DFT results

Calculations on BaLa₂CaS₅ in No. 140 with HSE06 yield a computed smallest direct gap of 2.066 eV.
With LDA, we obtain for Ta₂W₂Ru in No. 139 a volume of 15.7 Å³/atom.
With PBEsol, we obtain for LuZn₂ in No. 191 a density of states within about 0.2 eV of the Fermi level of 0.579 states/eV per atom and a mean Fermi velocity of 6.004 10⁵ m/s.
Calculations on W₂Mo₂SeTe₇ in No. 8 (under biaxial strain of +2% in the (100) plane, other dimensions fixed) with HSE06 yield a computed band gap of 0.90 eV.
Calculations on AuCN in R3m with rev-vdW-DF2 (remark: doubtful: two programs disagree under rev-vdW-DF2) yield a volume of 19.0 Å³/atom.
Calculations on In₃Te₂S₂ in No. 12 with r²SCAN yield a density of states within about 0.2 eV of the Fermi level of 0.228 states/eV per atom.
With HSEsol, we obtain for Pt3Al in Pm-3m (-2% biaxial strain in the (111) plane) a computed band gap of 0.00 eV.
Calculations on Sr₂CrNbO₆ in No. 12 (FM) with r²SCAN yield a largest spin moment on one atom of 2.734 μB.
With PBEsol, we obtain for SrN₆ in No. 11 a computed band gap of 3.85 eV.
With WC, we obtain for Mg₃In₂Ga₃ in No. 71 (remark: doubtful: it includes the strain energy of another functional's geometry) a formation energy of -0.10 eV/atom.
With HSE06, we obtain for ordered Sc₂Te₀.₇₅Se₂.₂₅ in No. 5 (+3% (010) biaxial strain) a volume of 26.7 Å³/atom.
Calculations on Ba₂TbSbO₆ in No. 225 with HSE06 yield a computed band gap of 4.43 eV.